Computed values

| Formula | Space group | System | Theory | Remark | Result |
|---|---|---|---|---|---|
| SF6 adsorption complex on OH-covered amorphous HfO2, with 6.7 OH groups/nm² | - | non-dissociative adsorption, θ = 0.84 nm⁻² | r2SCAN+rVV10 | not checked against measurements; one small patch, and a learned potential made the glass | E_ads (negative for stable adsorption) -0.48 eV |
| diamond cubic Si | Fd-3m | substitutional Sb complexed with the vacancy, charge -2, spin 1/2, about D3d symmetry, nucleus: Sb with 6 Si at 2.82 to 2.83 Å, part of the defect, 2.82 Å from the atom with the most spin | DD-PBE0 on HSE06 geometries | probably depends on the cell's size; sensitive to the k-mesh; the isotropic part lacks core polarization | ¹²¹Sb Fermi contact hyperfine constant 4605 MHz; ¹²¹Sb dipolar hyperfine coupling T (A∥ = a_iso + 2T) -4.56 MHz |
| AlRh | Pm-3m | substitutional H (H_Rh) in the off-centre configuration | RPBE + defect scattering theory | not checked against measurements | residual resistivity per atomic percent in the dilute limit 9.68 μΩ cm per at.% |
| Si27C18O45H54 model of organosilicate glass (SiCOH) with a methyl-to-silicon ratio of 2:3 | - | one H2O molecule, energetically preferred site in one glass model, centered 2.63 Å from the nearest atom of the unperturbed network, closest approach H–O at 2.05 Å, guest at rest | r2SCAN+rVV10 | the glass is a bond-switching model | 7th highest harmonic frequency from the guest-only partial Hessian 130 cm-1; 8th highest harmonic frequency from the guest-only partial Hessian 100 cm-1; 9th highest harmonic frequency from the guest-only partial Hessian 60 cm-1 |
| Al3Pt2 | P-3m1 | Pt vacancy | r2SCAN | this method missed its lab check on diffusion in compounds | basal-plane migration energy 2.64 eV; Q⊥c (formation plus migration), stoichiometric crystal at 300 °C 4.28 eV |
| isolated neutral Rb–Xe diatomic system | - | lowest-lying state found, central collision (b = 0), energy in the centre-of-mass frame | scalar-relativistic CCSD(T) | not checked against measurements | apsis of the collision at 1 eV 2.836 Å; apsis of the collision at 3 eV 2.480 Å; apsis of the collision at 10 eV 2.077 Å; apsis of the collision at 30 eV 1.696 Å; apsis of the collision at 100 eV 1.292 Å; apsis of the collision at 300 eV 0.973 Å |
| the gas-phase dissociative ionization e⁻ + H3PO3 → PO(OH)2⁺ + H + 2 e⁻ | - | parent molecule: phosphonic acid | CCSD(T)//ωB97X-D3(BJ) | not checked against measurements | thermochemical reaction threshold ΔE(0 K) 12.03 eV |
| Cu2O(100) with 5.6 bridging OH per nm² (a model of copper's native oxide) | - | reaction Ru(acac)2(CO)2 → Ru(acac)2(CO)* + CO (Ru(acac)2(CO)2 = bis(acetylacetonato)dicarbonylruthenium), 1.43 nm² cell, gas at 10 Pa | transition-state theory on r2SCAN+rVV10 | this method missed its lab check on sticking probabilities; with estimated vibrations | log10(A / s⁻¹) for the reaction from the adsorbed state at 250 °C 11.7; decadic logarithm of the rate coefficient in s⁻¹ for reaction out of the adsorbed state at 250 °C -3.1 |
| amorphous oxide with a metal composition of In:Ga:Zn = 1:1:4 | - | O atom (bonded to 1 In and 2 Zn at 1.86 to 1.97 Å), defect-free, melt-quenched sample 1 | r2SCAN | such values missed their lab check; a learned potential made the glass | oxygen-17 quadrupolar coupling C_Q 4.42 MHz; electric-field-gradient (EFG) asymmetry η 0.46 |
| atomic Br adsorbed on the clean TiN(100) surface | - | 0.86/nm² coverage | rev-vdW-DF2 | - | shortest Br_ads–Ti_surf bond distance 2.54 Å |
| initially bare InP(110), after adsorbing 6.1 HCl per nm² | - | removal of one surface atom as PCl3(g), 1.47 nm² cell | HSE06//r2SCAN+rVV10 | not checked against measurements; a rebuilt layer, which a real surface needn't reach; an upper bound | lowest-energy removal cost among the sites examined, any ligands taken off the surface 3.83 eV |
| the reaction PH3* → PH2* + H* on Si-terminated PtSi(011) (axes b < a < c) | - | - | rev-vdW-DF2 | not checked against measurements | ΔE_rxn (species adsorbed separately) -0.89 eV |
| gas-phase ligand exchange Ru(C2H5)Cp(CO)2 + AlH3 → RuHCp(CO)2 + AlH2(C2H5) | - | - | r2SCAN-D4//ωB97X-D3(BJ) | not checked against measurements | enthalpic barrier at 298 K from infinitely separated reactants along the singlet reaction path 88.0 kJ mol⁻¹ |
| reaction Ru(acac)3(g) + Al(CH3)3(g) + 1/2 H2(g) → RuAl(s) + Hacac(g) + 1/2 CH3CHCHC(CH3)O(g) + 3/2 CH3CCC(CH3)O(g) + 3/2 HCHO(g) + 3/2 CH4(g) + 1/2 H2O(g) | - | Hacac: acetylacetone (enol), acac: acetylacetonate | rev-vdW-DF2 | this method missed its lab check, putting depositions too far uphill | ZPE-uncorrected reaction energy (electronic energies only) 2.37 eV; thermodynamic driving force as ΔG of reaction at 200 °C, each gas at 1 bar -0.96 eV; thermodynamic driving force as ΔG of reaction at 300 °C, each gas at 1 bar -1.61 eV; thermodynamic driving force as ΔG of reaction at 400 °C, each gas at 1 bar -2.25 eV |
| amorphous In-Ga-Zn oxide (In:Ga:Zn = 3:1:1) | - | In atom (bonded to 5 O; 3.21 Å from the defect) at interstitial H (charge -1; as a hydroxyl; nearest metals In at 2.6 Å, In at 2.6 Å, In at 3.2 Å, Ga at 3.3 Å and Zn at 3.7 Å) | r2SCAN | such values missed their lab check, which had only other elements; a learned potential made the glass; metals trap two of the electrons, and in HSE06 such forms are almost never as stable as charge +1 | C_Q (e²qQ/h) of ¹¹⁵In 331 MHz; electric-field-gradient (EFG) asymmetry η 0.20 |
| the gas-phase dissociation EtCOMe → CH3CO + C2H5 | - | parent molecule: 2-butanone | ωB97M-V//ωB97X-D3(BJ) | not checked against measurements | bond strength (BDE, 0 K) 3.52 eV |
| wurtzite-phase Al0.67Sc0.33N(0001) layer between two aluminum (111) contacts held at the same potential | - | 8 cation planes thick, ordered alloy with zigzag chains of the rarer cation, fcc Al strained to fit the film, abrupt single-domain model, with 1/3 N added for each outermost cation at its top interface, polarized toward the top interface | TASK on r2SCAN+rVV10 geometries | the same calculation in HSE06 missed its lab check; an electrode reconstructed | Φ_n (P pointing away from the interface) 1.14 eV; electron barrier Φ_e at the interface with positive bound polarization charge 1.16 eV; Schottky barrier for holes Φ_Bp (P away from the contact) 2.80 eV; Schottky barrier for holes Φ_Bp (P toward the contact) 2.79 eV |
| the reaction CHC* → C2* + H* on Al-terminated γ-TiAl(110) | - | - | rev-vdW-DF2 | - | C-H bond length in the transition state (breaking bond) 1.41 Å; magnitude of the imaginary frequency at the transition state in the rigid-slab approximation 731 cm-1; net QTAIM charge on the adsorbate in the transition state -2.47 e; ZPE correction to the forward barrier -0.15 eV |
| clean Ru(0001) | - | reaction Ru(tmm)(CO)3 → C7H5O3Ru* + H* (by C-H scission; Ru(tmm)(CO)3 = tricarbonyl(trimethylenemethane)ruthenium) at a full inhibitor layer of HCOOH (bound by HCOOH → CHO2* + ½ H2; 7.6 per nm²), less one molecule per cell,, A = 1.57 nm² per cell | r2SCAN+rVV10 | an unconfirmed saddle; the inhibitors move aside, over an unknown barrier | Bader charge on the reacting Ru atom in the transition state 0.15 e; Bader charge on the reacting C atom in the transition state -0.38 e; Bader charge on the reacting H atom in the transition state -0.03 e |
| B in place of one Ir atom 0.7 Å below the stepped Ir(211) surface | - | B relaxes off the site | BEEF-vdW on rescaled rev-vdW-DF2 geometries | the same calculation in rev-vdW-DF2 missed its lab check on pure metals | energy change on replacing one iridium atom with boron drawn from gaseous BH3 less 3/2 H2, the removed atom going to solid iridium -0.29 eV; E_segr from a like site at 4.6 Å depth to this site (negative if exothermic) -1.01 eV |
| AlMe3 adsorbed on 4H-SiC(000-1), with one H on each top C atom | - | non-dissociative adsorption, θ = 1.02 nm⁻² | HSE06-D3//r2SCAN+rVV10 | not checked against measurements | adsorption energy relative to ½ Al2Me6 -0.07 eV |
| a-SiO2 with an OH site density of 4.1 sites/nm² | - | reaction OctSH → C8H17S* + H* (by S-H scission, opening one of the surface's Si-O bonds; OctSH = 1-octanethiol), A = 2.90 nm² per cell | ωB97M-V//r2SCAN+rVV10 | r2SCAN+rVV10 missed its lab check on barriers; a lower path may exist; one patch of a glass that a learned potential made; the slab has a lower form | activation barrier relative to the adsorbed state 1.97 eV; TS energy relative to separated reactants 0.93 eV |
| a-InGaO (In:Ga = 1:5) | - | nearest metal to an H on metal at an O vacancy holding two H (charge 0) | HSE06 ΔSCF on r2SCAN geometries | not checked against measurements; a learned potential made the glass | Ga 2p XPS binding-energy shift from the element's average in the defect-free film (mean over 4 Ga-occupied sites) -0.50 eV; lowest Ga 2p binding energy shift among 4 Ga sites with respect to the Ga average in the defect-free film -0.68 eV; shift in Ga 2p core-electron binding energy (ΔCEBE) from the Ga average of the film without defects, maximum of 4 gallium sites -0.35 eV; dispersion (1 s.d.) of gallium 2p core-level shifts among the 4 such sites occupied by gallium 0.13 eV |
| InGaZnO4 with an amorphous structure | - | O atom (bonded to 2 In and 2 Zn; 3.25 Å from the defect) at an O vacancy (charge 0; the missing O was bonded to 1 In and 3 Zn; nearest metals Zn at 1.6 Å, In at 1.7 Å, Zn at 1.8 Å, Zn at 2.8 Å and Zn at 3.3 Å) | r2SCAN | such values missed their lab check; a learned potential made the glass; includes a lasting rearrangement of the glass | oxygen-17 quadrupolar coupling C_Q -2.72 MHz; electric-field-gradient (EFG) asymmetry η 0.63 |
| Ni(111)-mediated conversion of the BOC(CH3)(CHC(CH3)(O)) adsorbate to acetylacetonate and B adspecies | - | acac: acetylacetonate | optB88-vdW//rev-vdW-DF2 | not checked against measurements | ΔE_rxn (species adsorbed separately) 1.10 eV |
| slab model of the tetragonal Hf0.5Zr0.5O2 (110) surface (P42/nmc, free-standing, 6 cation layers) | - | orientation given in the axes of a 3.6 × 3.6 × 5.2 Å cell, Hf planes alternating with Zr planes, both faces clean | HSE06 on r2SCAN+rVV10 geometries | not checked against measurements; it may have no barrier to the lower form; only metastable; the k-mesh can miss a band edge | energy from the valence band maximum to the vacuum level (average of both surfaces) 8.16 eV; average electron affinity (EA) of the top and bottom surfaces 3.26 eV; calculated bandgap energy (counting any surface states) 4.89 eV |
| a-InZnO (In:Zn = 1:3) | - | O atom (bonded to 1 In and 3 Zn; 2.96 Å from the defect) at an O vacancy (charge +2; the missing O was bonded to 1 In and 3 Zn; nearest metals Zn at 1.7 Å, In at 2.0 Å, Zn at 2.6 Å, Zn at 3.1 Å and Zn at 3.2 Å) | HSE06 on r2SCAN geometries | such values missed their lab check; a learned potential made the glass | oxygen-17 quadrupolar coupling C_Q 3.04 MHz |
| dissociative attachment process e + SiBr3I → I⁻ + SiBr3 in the gas phase | - | - | ωB97M-V//ωB97X-D3(BJ) | not checked against measurements | thermochemical reaction threshold ΔE(0 K) 0.01 eV |
| a single Au adatom on bare β-Si3N4(0001) | - | unreacted with the surface | rev-vdW-DF2 | the same calculation in r2SCAN+rVV10 missed its lab check; the surface is metastable, as it has a lower form | energy gain on adsorption of an isolated atom, E(slab) + E(free atom) − E(adatom/slab) 2.47 eV |
| gaseous GeMe2F2⁺ | - | doublet, cation of: difluorodimethylgermane | ωB97X-D3(BJ) | - | E_ZPE 2.062 eV |
| sinoite (N2OSi2) | - | Si-site B complexed with an interstitial H atom, charge 0, C1 symmetry, atom: the defect's B, with 3 N as neighbours | r2SCAN | - | Einstein frequency along the stiffest axis (all other atoms fixed) 967 cm-1; Einstein wavenumber along the intermediate principal axis (all other atoms fixed) 960 cm-1; single-atom vibrational frequency in the softest direction with all other atoms frozen 546 cm-1 |
| the gas-phase ion-pair formation e⁻ + PbCl → Pb⁺ + Cl⁻ + e⁻ | - | - | ωB97M-V//ωB97X-D3(BJ) | not checked against measurements | thermochemical reaction threshold ΔE(0 K) 6.64 eV |